DFT results

[r2SCAN on HSE06 geometries] diamond cubic silicon (space group Fd-3m), Cl_Si, charge +2, spin 1/2, about C2v symmetry, nucleus: Si with 4 Si at 2.35 to 2.37 Å, 3.54 Å from the atom with the most spin, mean of 2 alike: atomic spin population (Voronoi partitioning) = 0.009 electrons